Simulation summary

AuAg5In2 (space group Pbam) was studied in r²SCAN, where its average DOS within approximately ±0.4 eV of the Fermi level equals 0.276 states/eV per atom. Ge(Si) (13-fold site) in Zr5Si4 (space group P6_3/mcm) (1 in 16) was studied in vdW-DF-cx, where its average DOS within approximately ±0.4 eV of the Fermi level equals 0.526 states/eV per atom. Within GGA-PBEsol, Cr(Ni) in NiB2VO6 (space group R-3) (1 in 4) (remark: not the ground state) is found to have an average DOS within approximately ±0.4 eV of the Fermi level of 0.365 states/eV per atom, a spin polarization P close to the Fermi level of 77.27 %, a net spin magnetisation per cell of 13.99 Bohr magnetons and a largest local spin magnetic moment μ_spin of 2.556 Bohr magnetons. Within GGA-PBEsol, Ge(C) in Ti2AlC MAX phase (space group P6_3/mmc) (1 in 8) is found to have an average DOS within approximately ±0.4 eV of the Fermi level of 0.431 states/eV per atom. Within r²SCAN, In(Au) in Be12Au (space group I4/mmm) (1 in 4) is found to have an average DOS within approximately ±0.4 eV of the Fermi level of 0.240 states/eV per atom. Within AM05, Au6Si (space group P4/mmm) is found to have an average DOS within approximately ±0.4 eV of the Fermi level of 0.314 states/eV per atom. Within PBEsol+SOC, a neutral Co vacancy (next to 12 Co) in Co4Cu (space group I4/mmm) (25-atom cell) is found to have an average DOS within approximately ±0.4 eV of the Fermi level of 1.182 states/eV per atom, a net spin magnetisation per cell of 31.05 Bohr magnetons, a largest local spin magnetic moment μ_spin of 1.694 Bohr magnetons and a largest absolute orbital contribution to an atom's magnetic moment of 0.089 Bohr magnetons. Within vdW-DF-C09, Sb(i)^{0} in ordered In0.75Ga0.25Sb (space group C2) (24-atom cell) (remark: doubtful: a label or description may not fit the structure that was computed) is found to have an average DOS within approximately ±0.4 eV of the Fermi level of 0.419 states/eV per atom. YRh5SnP2 (space group P4/mmm) was studied in rev-vdW-DF2, where its average DOS within approximately ±0.4 eV of the Fermi level equals 0.393 states/eV per atom. ordered TaWS1.5Se2.5 (space group P3m1) was studied in MVS, where its average DOS within approximately ±0.4 eV of the Fermi level equals 0.318 states/eV per atom. Ti6C3N2 (space group C2/m) was studied in HSE, where its average DOS within approximately ±0.4 eV of the Fermi level equals 0.274 states/eV per atom. Within HSE, BaPbUCoO6 (space group F-43m) (remark: doubtful) is found to have an average DOS within approximately ±0.4 eV of the Fermi level of 0.341 states/eV per atom and a spin polarization P close to the Fermi level of -99.96 %. Within vdW-DF2, Pb substituting for Co in Heusler NbCo2Al (space group Fm-3m) (1 in 16) is found to have an average DOS within approximately ±0.4 eV of the Fermi level of 0.666 states/eV per atom, a spin polarization P close to the Fermi level of -18.81 %, a net spin magnetisation per cell of 14.56 Bohr magnetons and a largest local spin magnetic moment μ_spin of 1.030 Bohr magnetons. TaVMo8Si6 (space group C2) was studied in r2SCAN+SOC, where its average DOS within approximately ±0.4 eV of the Fermi level equals 0.601 states/eV per atom. Within GGA-PBEsol, In3GaB4As6Sb2 (space group P1) is found to have an average DOS within approximately ±0.4 eV of the Fermi level of 0.178 states/eV per atom and a mixing enthalpy with respect to Cm In2B2As3Sb and Cm Ga2B2As3Sb of 3.227 meV per atom. Within GAM, W(Zr) (site 2 of 2) in ScZr3Rh12 (space group P4/mmm) (1 in 6) is found to have an average DOS within approximately ±0.4 eV of the Fermi level of 0.932 states/eV per atom.